Computed values

We ran r2SCAN+rVV10 on BaPt₂Cu₂Au [No. 66] and found that its formation energy is -0.36 eV per atom.

We ran r2SCAN on NbRu [P4/mmm] and found that its formation energy is -0.24 eV per atom.

We ran vdW-DF-cx on TaWRu4In2 [R-3m] (1 + 1 superlattice) and found that its density of states within about 0.4 eV of the Fermi level is 0.823 states/eV per atom.

We ran MACE-MPA-0 (machine-learned potential) on antiperovskite Sc₃InC and found that its formation energy is -0.70 eV per atom.

When ordered Mg₀.₅Zn₀.₅S [No. 156] (SL with (m, n) = (1, 1)) is calculated with WC, the hole mass (harmonic mean over directions) is 0.499 m_e, the shear modulus (Hill average) is 21.41 GPa, the Young's modulus (Hill average) is 57.77 GPa, the Poisson's ratio (Hill average) is 0.349, the longitudinal speed of sound in a polycrystal is 5.563 km/s and the transverse speed of sound in a polycrystal is 2.680 km/s.

We ran r2SCAN on Cu3Ag3Sn2 [P21/m] (2 + 2 superlattice) and found that its formation energy is 0.07 eV per atom.

We ran r2SCAN on BaPbZn2Sb2F2 [P4mm] (1 + 1 superlattice) and found that its formation energy is -1.48 eV per atom.

We ran PBEsol+DMFT on WFeCo₄ [No. 216] and found that its largest lasting moment of a d shell in the paramagnet is 2.029 μB and its largest instantaneous moment of a d shell is 2.461 μB.